When a shorted capacitor of polar (Pca21) Hf0.5Zr0.5O2 (001) between Mo(110) electrodes (8 cation planes thick, ordered alloy, bcc Mo strained to fit the film, single domain, polarization counted from cubic fluorite, with Si in place of all the outermost cations at its top interface, at the bottom electrode) is calculated with PBEsol on r2SCAN+rVV10 geometries (remark: the same calculation in r2SCAN+rVV10 missed its lab check; an interface reacted; includes any change in the interface's bonding), the change in the electron barrier on polarization switching (pointing away from the electrode minus toward it) is 0.05 eV.
We ran RPBE on r2SCAN+rVV10 geometries on a shorted capacitor of wurtzite AlN (0001) between Ir(001) electrodes (8 cation planes thick, fcc Ir strained to fit the film, abrupt single-domain model) (remark: the same calculation in r2SCAN+rVV10 missed its lab check; includes any change in the interface's bonding) and found that its change in the electron barrier on polarization switching (pointing away from the electrode minus toward it) is -0.51 eV.
When a metal-ferroelectric-metal stack of (001)-oriented P4mm PbTiO₃ and Pt(001) electrodes at zero bias (17 cation planes thick, ending in TiO2, fcc Pt strained to fit the film, abrupt single-domain model, with Nb in place of all the outermost cations at its top interface, at the top electrode) is calculated with r2SCAN+rVV10 (remark: this method missed its lab check; includes any change in the interface's bonding), the change in the electron barrier on polarization switching (pointing away from the electrode minus toward it) is -0.38 eV, the change in the electron barrier on polarization switching (pointing away from the electrode minus toward it, scaled to a thick film) is -0.38 eV and the effective screening length is -0.018 Å.
We ran LDA on r2SCAN+rVV10 geometries on a P4mm KNbO₃(001) slab between two IrO₂-terminated SrIrO₃(001) electrodes held at the same potential (tFE = 17 cation layers, KO-terminated, cubic perovskite SrIrO₃ strained to the FE lattice, sharp interfaces, single domain) (remark: the same calculation in r2SCAN+rVV10 missed its lab check; sensitive to spin; a band edge may be pinned at the Fermi level; includes any change in the interface's bonding) and found that its change in the electron barrier on polarization switching (pointing away from the electrode minus toward it) is 0.83 eV.
When a metal-ferroelectric-metal stack of (001)-oriented P4mm KNbO₃ and Pt(001) electrodes at zero bias (17 cation planes thick, ending in KO, fcc Pt strained to fit the film, abrupt single-domain model) is calculated with LDA on r2SCAN+rVV10 geometries (remark: the same calculation in r2SCAN+rVV10 missed its lab check; a band edge may be pinned at the Fermi level; includes any change in the interface's bonding), the change in the electron barrier on polarization switching (pointing away from the electrode minus toward it) is 0.76 eV.
When a shorted capacitor of wurtzite GaN (0001) between Ti(0001) electrodes (8 cation planes thick, hcp Ti strained to fit the film, single domain) is calculated with spin-polarized r2SCAN+rVV10 on geometries relaxed without spin (remark: the same calculation in r2SCAN+rVV10 missed its lab check; an electrode reconstructed; an interface reacted; carriers spilled into the film in r2SCAN+rVV10, so barriers and fields reflect a pinned band edge, not the interface; includes any change in the interface's bonding), the change in the electron barrier on polarization switching (pointing away from the electrode minus toward it) is -1.31 eV.
When a shorted capacitor of tetragonal (P4mm) PbTiO3 (001) between Rh-ended RhAl(001) electrodes (16 cation planes thick, ending in TiO2 below and PbO above, CsCl-type RhAl strained to fit the film, abrupt single-domain model, at the top electrode) is calculated with r2SCAN+rVV10 (remark: this method missed its lab check; the electrode is strained by up to 7.8%; carriers spilled into the film in r2SCAN+rVV10, so barriers and fields reflect a pinned band edge, not the interface; includes any change in the interface's bonding), the change in the electron barrier on polarization switching (pointing away from the electrode minus toward it) is 0.11 eV, the change in the electron barrier on polarization switching (pointing away from the electrode minus toward it, scaled to a thick film) is 0.12 eV and the effective screening length is 0.006 Å.
When a P4mm PbTiO₃(001) slab between two SrO-terminated SrMoO₃(001) electrodes held at the same potential (tFE = 17 cation layers, TiO₂-terminated, cubic perovskite SrMoO₃ strained to the FE lattice, sharp interfaces, single domain) is calculated with PBEsol on r2SCAN+rVV10 geometries (remark: the same calculation in r2SCAN+rVV10 missed its lab check; sensitive to the k-mesh; carriers spilled into the film in r2SCAN+rVV10, so barriers and fields reflect a pinned band edge, not the interface; includes any change in the interface's bonding), the change in the electron barrier on polarization switching (pointing away from the electrode minus toward it) is 0.99 eV.
When a polar orthorhombic Hf₀.₅Zr₀.₅O₂(111) thin film (space group Pca2_1) with chromium (111) top and bottom electrodes shorted together (thickness 6 cation planes, chemically ordered alloy, bcc-Cr strained in plane to the ferroelectric, atomically sharp interfaces, monodomain, polarization with respect to the cubic fluorite phase) is calculated with RPBE on r2SCAN+rVV10 geometries (remark: the same calculation in r2SCAN+rVV10 missed its lab check; the electrode is strained by up to 6.0%; sensitive to spin; includes any change in the interface's bonding), the change in the electron barrier on polarization switching (pointing away from the electrode minus toward it) is -0.38 eV.
We ran LDA on r2SCAN+rVV10 geometries on a short-circuited Pt(111)/wurtzite Al₀.₆₇Sc₀.₃₃N(0001)/Pt(111) capacitor (8 cation planes thick, ordered alloy with zigzag chains of the rarer cation, fcc Pt strained to fit the film, abrupt single-domain model, with 1/3 H added for each outermost cation at its top interface, at the top electrode) (remark: the same calculation in r2SCAN+rVV10 missed its lab check; includes any change in the interface's bonding) and found that its change in the electron barrier on polarization switching (pointing away from the electrode minus toward it) is -0.08 eV.
We ran r2SCAN+rVV10 on a shorted capacitor of wurtzite AlN (0001) between W(110) electrodes (12 cation planes thick, bcc W strained to fit the film, abrupt single-domain model) (remark: this method missed its lab check; includes any change in the interface's bonding) and found that its change in the electron barrier on polarization switching (pointing away from the electrode minus toward it) is -0.87 eV, its change in the electron barrier on polarization switching (pointing away from the electrode minus toward it, scaled to a thick film) is -0.86 eV and its effective screening length is -0.028 Å.
When a shorted capacitor of polar (Pca21) Hf0.5Zr0.5O2 (001) between W(110) electrodes (8 cation planes thick, ordered alloy, bcc W strained to fit the film, abrupt single-domain model, polarization counted from cubic fluorite, with 1/6 O added for each outermost cation at its top interface, at the top electrode) is calculated with r2SCAN+rVV10 (remark: this method missed its lab check; includes any change in the interface's bonding), the change in the electron barrier on polarization switching (pointing away from the electrode minus toward it) is -0.27 eV, the change in the electron barrier on polarization switching (pointing away from the electrode minus toward it, scaled to a thick film) is -0.24 eV and the effective screening length is -0.020 Å.
When a shorted thin-film capacitor of wurtzite-structured GaN(0001) with O-terminated RuO₂(101) as top and bottom electrodes (8 cation layers, rutile RuO₂ strained to match the film, single-domain state) is calculated with PBEsol on r2SCAN+rVV10 geometries (remark: the same calculation in r2SCAN+rVV10 missed its lab check; the electrode is strained by up to 5.2%; an electrode reconstructed; an interface reacted; includes any change in the interface's bonding), the change in the electron barrier on polarization switching (pointing away from the electrode minus toward it) is 0.71 eV.
We ran r2SCAN+rVV10 on a shorted thin-film capacitor of wurtzite-structured AlN(0001) with N-terminated HfN(111) as top and bottom electrodes (monodomain ferroelectric 8 cation layers thick, rocksalt-structured HfN strained to be commensurate with it, sharp interfaces) (remark: this method missed its lab check; includes any change in the interface's bonding) and found that its change in the electron barrier on polarization switching (pointing away from the electrode minus toward it) is -1.65 eV, its change in the electron barrier on polarization switching (pointing away from the electrode minus toward it, scaled to a thick film) is -1.56 eV and its effective screening length is -0.051 Å.
When a metal-ferroelectric-metal stack of (001)-oriented P4mm BaTiO₃ and Al(001) electrodes at zero bias (17 cation planes thick, ending in BaO, fcc Al strained to fit the film, abrupt single-domain model) is calculated with LDA on r2SCAN+rVV10 geometries (remark: the same calculation in r2SCAN+rVV10 missed its lab check; an electrode reconstructed; sensitive to spin; carriers spilled into the film in r2SCAN+rVV10, so barriers and fields reflect a pinned band edge, not the interface; rough, as the potential in the film isn't linear; includes any change in the interface's bonding), the change in the electron barrier on polarization switching (pointing away from the electrode minus toward it) is 0.01 eV.
We ran TASK on r2SCAN+rVV10 geometries on a shorted FeCAP made of (111)-oriented Pca21 Hf₀.₅Zr₀.₅O₂ and Ru(0001) electrodes (6 cation planes thick, ordered alloy, hcp Ru strained to fit the film, abrupt single-domain model, polarization counted from cubic fluorite, with Al in place of all the outermost cations and 1/2 O removed for each outermost cation at its top interface, at the top electrode) (remark: the same calculation in r2SCAN+rVV10 missed its lab check; includes any change in the interface's bonding) and found that its change in the electron barrier on polarization switching (pointing away from the electrode minus toward it) is 0.16 eV.
We ran PBEsol on r2SCAN+rVV10 geometries on an MFM capacitor at V = 0 (film: Pca21 Hf₀.₅Zr₀.₅O₂ (001), both electrodes: TiN (111) with Ti termination) (8 cation planes thick, ordered alloy, rock-salt TiN strained to fit the film, abrupt single-domain model, polarization counted from cubic fluorite, with 1 O added for each outermost cation at its top interface, at the top electrode) (remark: the same calculation in r2SCAN+rVV10 missed its lab check; a band edge is near the Fermi level in r2SCAN+rVV10, so carriers may spill into the film; includes any change in the interface's bonding) and found that its change in the electron barrier on polarization switching (pointing away from the electrode minus toward it) is 1.02 eV.
We ran PBEsol with a finer k-mesh on r2SCAN+rVV10 geometries on a shorted thin-film capacitor of wurtzite-structured GaN(0001) with N-terminated ZrN(111) as top and bottom electrodes (monodomain ferroelectric 8 cation layers thick, rocksalt-structured ZrN strained to be commensurate with it, sharp interfaces) (remark: the same calculation in r2SCAN+rVV10 missed its lab check; carriers spilled into the film in r2SCAN+rVV10, so barriers and fields reflect a pinned band edge, not the interface; includes any change in the interface's bonding) and found that its change in the electron barrier on polarization switching (pointing away from the electrode minus toward it) is -1.09 eV.
We ran LDA on r2SCAN+rVV10 geometries on a short-circuited Mo(110)/wurtzite GaN(0001)/Mo(110) capacitor (8 cation layers, mismatch taken up by straining the bcc Mo, abrupt interfaces, no domain walls) (remark: the same calculation in r2SCAN+rVV10 missed its lab check; a band edge is near the Fermi level in r2SCAN+rVV10, so carriers may spill into the film; includes any change in the interface's bonding) and found that its change in the electron barrier on polarization switching (pointing away from the electrode minus toward it) is -1.06 eV.
When a metal-ferroelectric-metal stack of (001)-oriented P4mm BaTiO₃ and Rh(001) electrodes at zero bias (17 cation planes thick, ending in BaO, fcc Rh strained to fit the film, abrupt single-domain model) is calculated with RPBE on r2SCAN+rVV10 geometries (remark: the same calculation in r2SCAN+rVV10 missed its lab check; a band edge may be pinned at the Fermi level; includes any change in the interface's bonding), the change in the electron barrier on polarization switching (pointing away from the electrode minus toward it) is -0.34 eV.
We ran TASK on r2SCAN+rVV10 geometries on a metal-ferroelectric-metal stack of (001)-oriented P4mm BaTiO₃ and Pt(001) electrodes at zero bias (25 cation planes thick, ending in TiO2, fcc Pt strained to fit the film, abrupt single-domain model) (remark: the same calculation in r2SCAN+rVV10 missed its lab check; carriers spilled into the film in r2SCAN+rVV10, so barriers and fields reflect a pinned band edge, not the interface; includes any change in the interface's bonding) and found that its change in the electron barrier on polarization switching (pointing away from the electrode minus toward it) is 0.74 eV.
We ran LDA on r2SCAN+rVV10 geometries on a shorted thin-film capacitor of wurtzite-structured Al₀.₆₇Sc₀.₃₃N(0001) with Ta-terminated TaN(111) as top and bottom electrodes (8 cation layers thick, ordered alloy with minority cations in zigzag chains, rock-salt TaN strained to match the film, abrupt interfaces, single domain) (remark: the same calculation in r2SCAN+rVV10 missed its lab check; the electrode is strained by up to 5.4%; a band edge is near the Fermi level in r2SCAN+rVV10, so carriers may spill into the film; includes any change in the interface's bonding) and found that its change in the electron barrier on polarization switching (pointing away from the electrode minus toward it) is 0.66 eV.
We ran PBEsol with a finer k-mesh on r2SCAN+rVV10 geometries on the Ru(0001)/w-AlN(0001)/Ru(0001) junction in short circuit (10 cation planes thick, hcp Ru strained to fit the film, abrupt single-domain model) (remark: the same calculation in r2SCAN+rVV10 missed its lab check; sensitive to the k-mesh; includes any change in the interface's bonding) and found that its change in the electron barrier on polarization switching (pointing away from the electrode minus toward it) is -0.14 eV.
We ran PBEsol on r2SCAN+rVV10 geometries on a P4mm KNbO₃(001) slab between two SrO-terminated SrNbO₃(001) electrodes held at the same potential (tFE = 17 cation layers, NbO₂-terminated, cubic perovskite SrNbO₃ strained to the FE lattice, sharp interfaces, single domain) (remark: the same calculation in r2SCAN+rVV10 missed its lab check; sensitive to the k-mesh; carriers spilled into the film in r2SCAN+rVV10, so barriers and fields reflect a pinned band edge, not the interface; rough, as the potential in the film isn't linear; includes any change in the interface's bonding) and found that its change in the electron barrier on polarization switching (pointing away from the electrode minus toward it) is -0.10 eV.
When a shorted capacitor of tetragonal (P4mm) BaTiO3 (001) between VO2-ended SrVO3(001) electrodes (17 cation planes thick, ending in BaO, cubic perovskite SrVO3 strained to fit the film, abrupt single-domain model) is calculated with spin-polarized r2SCAN+rVV10 on geometries relaxed without spin (remark: the same calculation in r2SCAN+rVV10 missed its lab check; carriers spilled into the film in r2SCAN+rVV10, so barriers and fields reflect a pinned band edge, not the interface; includes any change in the interface's bonding), the change in the electron barrier on polarization switching (pointing away from the electrode minus toward it) is 0.75 eV.
We ran r2SCAN+rVV10 on a P4mm PbTiO₃(001) slab between two SrO-terminated SrRuO₃(001) electrodes held at the same potential (tFE = 21 cation layers, TiO₂-terminated, cubic perovskite SrRuO₃ strained to the FE lattice, sharp interfaces, single domain) (remark: this method missed its lab check; sensitive to spin; carriers spilled into the film in r2SCAN+rVV10, so barriers and fields reflect a pinned band edge, not the interface; includes any change in the interface's bonding) and found that its change in the electron barrier on polarization switching (pointing away from the electrode minus toward it) is 1.77 eV, its change in the electron barrier on polarization switching (pointing away from the electrode minus toward it, scaled to a thick film) is 3.21 eV and its effective screening length is 0.155 Å.
When a polar orthorhombic Hf₀.₅Zr₀.₅O₂(111) thin film (space group Pca2_1) with aluminum (111) top and bottom electrodes shorted together (6-cation-layer film, cation-ordered, fcc Al electrodes strained to the film's lattice, monodomain, sharp interfaces, polarization referenced to the cubic fluorite phase) is calculated with PBEsol on r2SCAN+rVV10 geometries (remark: the same calculation in r2SCAN+rVV10 missed its lab check; includes any change in the interface's bonding), the change in the electron barrier on polarization switching (pointing away from the electrode minus toward it) is -0.08 eV.
We ran PBEsol on r2SCAN+rVV10 geometries on a shorted capacitor of polar (Pca21) HfO2 (001) between Rh(111) electrodes (8 cation planes thick, fcc Rh strained to fit the film, abrupt single-domain model, polarization counted from cubic fluorite) (remark: the same calculation in r2SCAN+rVV10 missed its lab check; the electrode is strained by up to 5.8%; includes any change in the interface's bonding) and found that its change in the electron barrier on polarization switching (pointing away from the electrode minus toward it) is -0.37 eV.
We ran PBEsol on r2SCAN+rVV10 geometries on a shorted FeCAP made of (001)-oriented Pca21 Hf₀.₅Zr₀.₅O₂ and Rh(111) electrodes (8-cation-layer film, cation-ordered, fcc Rh electrodes strained to the film's lattice, monodomain, sharp interfaces, polarization referenced to the cubic fluorite phase) (remark: the same calculation in r2SCAN+rVV10 missed its lab check; the electrode is strained by up to 5.4%; includes any change in the interface's bonding) and found that its change in the electron barrier on polarization switching (pointing away from the electrode minus toward it) is -0.23 eV.
When a shorted capacitor of tetragonal (P4mm) PbTiO3 (001) between SrO-ended SrIrO3(001) electrodes (17 cation planes thick, ending in TiO2, cubic perovskite SrIrO3 strained to fit the film, abrupt single-domain model) is calculated with RPBE on r2SCAN+rVV10 geometries (remark: the same calculation in r2SCAN+rVV10 missed its lab check; carriers spilled into the film in r2SCAN+rVV10, so barriers and fields reflect a pinned band edge, not the interface; includes any change in the interface's bonding), the change in the electron barrier on polarization switching (pointing away from the electrode minus toward it) is 1.30 eV.
When a metal-ferroelectric-metal stack of (001)-oriented P4mm KNbO₃ and Al(001) electrodes at zero bias (16 cation planes thick, ending in NbO2 below and KO above, fcc Al strained to fit the film, abrupt single-domain model, at the bottom electrode) is calculated with RPBE on r2SCAN+rVV10 geometries (remark: the same calculation in r2SCAN+rVV10 missed its lab check; an electrode reconstructed; sensitive to the k-mesh; carriers spilled into the film in r2SCAN+rVV10, so barriers and fields reflect a pinned band edge, not the interface; includes any change in the interface's bonding), the change in the electron barrier on polarization switching (pointing away from the electrode minus toward it) is 0.02 eV.
When a shorted FeCAP made of (001)-oriented Pca21 Hf₀.₅Zr₀.₅O₂ and Au(111) electrodes (8-cation-layer film, cation-ordered, fcc Au electrodes strained to the film's lattice, monodomain, sharp interfaces, polarization referenced to the cubic fluorite phase) is calculated with PBEsol with a finer k-mesh on r2SCAN+rVV10 geometries (remark: the same calculation in r2SCAN+rVV10 missed its lab check; an electrode reconstructed; includes any change in the interface's bonding), the change in the electron barrier on polarization switching (pointing away from the electrode minus toward it) is 0.05 eV.